DFT results

Crystal  Symmetry  expt.  Functional  ΔHf [eV per atom]
Li3CoPt4  #139  -  r2SCAN meta-GGA  -0.46
YTiO3  P-1  -  r²SCAN+U  -3.49
In2V3Mo6S18  #2  -  r2SCAN meta-GGA  -0.93
SrCuMn2O5  Pnma  -  r²SCAN+U  -2.04
YMo16O44  P1  -  r²SCAN+U  -2.04
MnMoO4  #109  MnMoO4 (C2/m): formation enthalpy -284.8 kcal/mol (298 K, solution calorimetry)  r2SCAN meta-GGA  -2.06
V2O5  #11  V2O5 (orthorhombic, Pmmn): formation enthalpy -1551 kJ/mol (298 K)  r²SCAN+U+rVV10  -2.20
AgGaS2  #135  AgGaS2 (I-42d): formation enthalpy -302.8 kJ/mol (298 K, EMF)  r2SCAN meta-GGA  -0.57
LaAlSiS5  #14  -  r²SCAN+rVV10  -1.48
Ba2Mg3O5  #63  -  r2SCAN meta-GGA  -2.84
B2O2S  #11  -  r²SCAN+rVV10  -1.84
GeW2S6  #187  -  r²SCAN+rVV10  -0.54
In2WN4  #91  -  r2SCAN meta-GGA  -0.09
CsAu  P63/mmc  -  r2SCAN meta-GGA  -0.36
V2P3  Cmcm  -  r²SCAN+rVV10  -0.70
Cu7GaCr6O14  #148  -  r²SCAN+U  -1.74
LaVP2  #8  -  r²SCAN+rVV10  -1.30
AlMo3O6  #189  -  r2SCAN meta-GGA  -1.88
Mg3Au2Al5  #12  -  r2SCAN meta-GGA  -0.31
BaMg2Sn  #129  -  r2SCAN meta-GGA  -0.48
HfFeCu2  R3m  -  r2SCAN meta-GGA  -0.09
CuAl2SbO6  #12  -  r²SCAN+rVV10  -2.28
Sc2BiTe  #187  -  r2SCAN meta-GGA  -1.11
VCr2CAs  Cmcm  -  r2SCAN meta-GGA  -0.26
B2S3  #199  B2S3 (phase not stated): formation enthalpy -238 kJ/mol (298 K)  r2SCAN meta-GGA  -0.48
LaCoHf2N4  #71  -  r2SCAN meta-GGA  -1.57
RuO(OH)  #31  -  r2SCAN meta-GGA  -0.99
Zn2O(CN2)  P-4m2  -  r²SCAN+rVV10  -0.65
ZnCr2ZrSe6  Pmc21  -  r²SCAN+rVV10  -1.06
Sr3AuPO2  #147  -  r2SCAN meta-GGA  -1.95
Li4Pb3Ni3Nb2O16  #12  -  r²SCAN+U  -1.85
Lu2MnFeO6  #14  -  r2SCAN meta-GGA  -2.88